Q: What does HSE06 on r²SCAN geometries give for a Zn atom (with a share of the trapped electrons; neighbours O at 2.00, 2.06 and 2.16 Å; nearest metal Ga at 2.45 Å; 2.4 Å from the defect) at an O vacancy holding one H (charge -1; as H on metal; the missing O was bonded to 2 In and 2 Zn; nearest metals In at 2.2 Å, In at 2.3 Å, Zn at 2.4 Å, Ga at 2.9 Å and Zn at 3.0 Å) in amorphous multicomponent oxide with In, Ga and Zn cations in a mole ratio of 2:1:3 (remark: such values missed their lab check; a learned potential made the glass; it may ionize in a larger cell; metals trap two of the electrons, and in HSE06 such forms are almost never as stable as charge +1)?
A: The ⁶⁷Zn quadrupole coupling constant (C_Q) is -20.7 MHz and the electric field gradient asymmetry parameter is 0.58.

Task: estimate the HSE06 on r²SCAN geometries result for a Zn atom (bonded to 4 O; 2.48 Å from the defect) at interstitial H (charge +1; as a hydroxyl; nearest metals Zn at 2.5 Å, Zn at 2.5 Å, Zn at 2.6 Å, Zn at 2.8 Å and Zn at 2.9 Å) in amorphous Ga-Zn oxide (Ga:Zn = 1:5) (remark: such values missed their lab check; a learned potential made the glass; includes a lasting rearrangement of the glass; the sign means little, as η is near 1).
Answer: ⁶⁷Zn quadrupole coupling constant (C_Q) -15.0 MHz

Task: estimate the r²SCAN result for a Zn atom (bonded to 4 O; 2.46 Å from the defect) at an O vacancy holding two H (charge +2; as one H on metal and a hydroxyl; the missing O was bonded to 2 Ga and 2 Zn; nearest metals Ga at 1.7 Å, Ga at 2.3 Å, Zn at 2.4 Å, Zn at 2.5 Å and Ga at 3.5 Å) in amorphous GaZnO_x (Ga/Zn = 2/1) (remark: such values missed their lab check; a learned potential made the glass).
Answer: ⁶⁷Zn quadrupole coupling constant (C_Q) 47.9 MHz and electric field gradient asymmetry parameter 0.48

Q: What does HSE06 on r²SCAN geometries give for a Zn atom (bonded to 4 O at 1.91 to 2.11 Å) (the higher in coupling of 2 such) in amorphous GaZnO_x (Ga/Zn = 1/1) (defect-free, melt-quenched sample 7) (remark: such values missed their lab check; a learned potential made the glass)?
A: The ⁶⁷Zn quadrupole coupling constant (C_Q) is 38.2 MHz.